Calculated properties

Compound & Space group & experiment & Functional & Remark & Heat of formation [eV atom⁻¹] \\
\hline
GePtS$_{2}$Te$_{2}$ & P$\bar{3}$m1, #164 & - & rev-vdW-DF2 & - & -0.28 \\
YbGa2Al2 & I4/mmm & - & WC & doubtful: it includes the strain energy of another functional's geometry & -0.38 \\
Zr2CoNiSb2 & P-4m2 & - & DFT-HSE06 & - & -0.74 \\
NbHf$_{4}$CN$_{4}$ & R3m, #160 & - & MACE-MPA-0 (machine-learned potential) & - & -1.53 \\
neptunium trichloride (NpCl$_{3}$) & P6$_{3}$/m, #176 & formation enthalpy -904 kJ/mol (hexagonal, 298 K) & N12 & - & -1.84 \\
AlSc$_{3}$O & Pm$\bar{3}$m, #221 & - & AM05 & - & -1.49 \\
ZrCaN$_{2}$ & I$\bar{4}$2d, #122 & - & PET-MAD-S 1.6 (machine-learned potential) & - & -1.57 \\
GaAuPdPt & P4mm, #99 & - & DFT (LDA) & - & -0.43 \\